We ran DFT-LDA on the (110) surface of LiTlSe2 (I-42d) (4.2 Å film) and found that its EA is 4.31 eV.
We ran r²SCAN on the (11-20) facet of Zn3Cd2S2Te3 (R3m, rhombohedral) (8.4 Å film) and found that its EA is 3.69 eV.
We ran HISS on the (001) facet of Sc2Te3 (scandium telluride) (Fddd, orthorhombic) (12.2 Å film) and found that its EA is 4.00 eV.
We ran vdW-DF2 on the (100) facet of W2RuSe4 (tungsten ruthenium selenide) (P-1, triclinic) (13.1 Å film) and found that its EA is 4.63 eV.
When a (010)-oriented film of Ga3PAs2 (about 10 Å thick ({10-10} on the underlying hexagonal axes)) is calculated with r²SCAN, the EA is 3.79 eV.
When the (11-20) facet of Na4AgI5 (sodium silver iodide) (R-3m, rhombohedral) (8.9 Å film) is calculated with GGA-PBEsol, the EA is 2.64 eV.
We ran GGA-PBEsol on the (110) facet of Ge2STe (P21/m, monoclinic) (9.9 Å film) and found that its EA is 4.29 eV.
We ran DFT-LDA on a two-dimensional (2D) nanosheet of TiZr2S3Se3 (Cm, monoclinic) (1 layer) and found that its EA is 5.63 eV.
When the (010) facet of CsHSe (P21/m, monoclinic) (11.1 Å film) is calculated with GGA-PBEsol, the EA is 1.59 eV.
We ran HSE06+D3(BJ) on a two-dimensional (2D) nanosheet of Mo2WS3Te3 (Cm, monoclinic) (1 layer) (remark: doubtful) and found that its EA is 4.70 eV.
When the (110) facet of BaSr3S4 (barium strontium sulfide) (P4/mmm, tetragonal) (15.2 Å film) is calculated with r2SCAN+D3(BJ), the EA is 1.83 eV.
We ran HSE on the (11-20) facet of delafossite AgScO2 (R-3m, rhombohedral) (9.6 Å film) and found that its EA is 2.06 eV.